Calculated properties

r²SCAN+rVV10 run on monolayer MoS2, after replacing 11.5 S per nm² by F, 1.40 nm² cell (remark: from a provisional projection) finished: mean ICOHP of the intact back bonds to S before the modification (surface Mo bonded to 3 F of the added atoms) = -3.46 eV, mean ICOHP of the intact back bonds to S after the modification (surface Mo bonded to 3 F of the added atoms) = -3.66 eV